{"compound": "Al(acac)Cl2 adsorbed on Al/Ni-terminated NiAl(110)", "system": "acac: acetylacetonate", "method": "optB88-vdW//rev-vdW-DF2", "remark": "the same calculation in rev-vdW-DF2 missed its lab check on binding energies", "harmonic Gibbs free energy of adsorption at 10 Pa and 200 °C [eV]": 0.25, "harmonic Gibbs free energy of adsorption at 10 Pa and 300 °C [eV]": 0.53, "harmonic Gibbs free energy of adsorption at 10 Pa and 400 °C [eV]": 0.80}
{"compound": "Mg-doped antipolar orthorhombic Pbca ZrO2 with 6.25% Mg on the cation sites and 3.12% charge-compensating O vacancies on the O sites", "system": "unstressed, disorder represented by a single Zr30Mg2O62 quasirandom cell", "method": "HSE06 on r2SCAN+rVV10 geometries", "remark": "not checked against measurements", "E − E_Pca2_1 [meV per formula unit]": -3.0}
{"compound": "4H-CSi", "system": "complex of C-site N and interstitial H, 4H polytype, charge +1, spin 1/2, on the quasi-cubic site of C, about Cs symmetry, nucleus: N with 4 Si at 1.89 to 1.92 Å, part of the defect, 2.3 Å from the atom with the most spin", "method": "HSE06", "remark": "this charge is never the stable one", "net p-electron spin within the atom's projector augmented-wave sphere [electrons]": 0.013}
{"compound": "a-InGaZnO (In:Ga:Zn = 2:1:3)", "system": "O atom (bonded to 1 In, 1 Ga and 1 Zn; 3.96 Å from the defect) at interstitial H (charge -1; as a hydroxyl; nearest metals Zn at 2.5 Å, Zn at 2.6 Å, In at 2.7 Å, In at 2.9 Å and Zn at 2.9 Å)", "method": "LAK on r2SCAN geometries", "remark": "such values missed their lab check; a learned potential made the glass; it may ionize in a larger cell; metals trap two of the electrons, and in HSE06 such forms are almost never as stable as charge +1", "nuclear quadrupole coupling constant C_Q of ¹⁷O [MHz]": 4.34}
{"compound": "wurtzite-type Al0.75Sc0.25N doped with silicon on 2.08% of the cation sites and carbon on 2.08% of the anion sites", "system": "single-domain, fully relaxed Al35Sc12SiCN47 supercell, one special quasi-random structure", "method": "r2SCAN+rVV10", "remark": "this method missed its lab check", "d33 [pm/V]": 15.4, "d31 [pm/V]": -5.6, "d15 [pm/V]": -2.4, "effective thin-film piezoelectric constant d33,f, clamped in plane, along c [pm/V]": 9.45}
{"compound": "solution equilibrium [Fe(C2H9N2)(OH)(H2O)4]^3+ + C2H8N2 <=> [Fe(C2H8N2)2(H2O)2]^3+ + 3 H2O with water as the solvent", "system": "ligand, in any protonation state: ethylenediamine", "method": "r2SCAN-D4/SMD//B3LYP-D4 with 12 explicit outer waters", "remark": "the same calculation in ωB97M-V/SMD missed its lab check; the method's mean absolute error on like measurements is 1.9 log units; a structure keeps a stray imaginary mode", "log10 of the stability constant at 25 °C": 7.8}
{"compound": "a-InGaZnO (In:Ga:Zn = 10:1:1)", "system": "O atom (bonded to 3 In at 2.08 to 2.17 Å) (the higher in coupling of 2 such), defect-free, melt-quenched sample 4", "method": "r2SCAN", "remark": "such values missed their lab check; a learned potential made the glass", "nuclear quadrupole coupling constant C_Q of ¹⁷O [MHz]": 5.22, "electric field gradient asymmetry parameter": 0.54}
{"compound": "H-covered Si(111) with one adatom bound to each topmost Si", "system": "etch step (*Si)GeH2F + HCl(g) → *SiH + GeH2ClF(g) (HCl breaking the last Ge-Si back bond), A_cell = 1.15 nm²", "method": "transition-state theory on r2SCAN+rVV10", "remark": "this method missed its lab check on barriers", "log10 reaction rate (s⁻¹ per free site, from gas, 1 Torr, 25 °C)": -17.2, "log10 reaction rate (s⁻¹ per free site, from gas, 1 Torr, 250 °C)": -8.9, "log10 reaction rate (s⁻¹ per free site, from gas, 1 Torr, 600 °C)": -4.3, "log10 of the forward rate constant (s⁻¹) at 25 °C, starting from the adsorbed reactant": -12.3, "log10 of the forward rate constant (s⁻¹) at 250 °C, starting from the adsorbed reactant": -2.0, "log10 of the forward rate constant (s⁻¹) at 600 °C, starting from the adsorbed reactant": 3.4}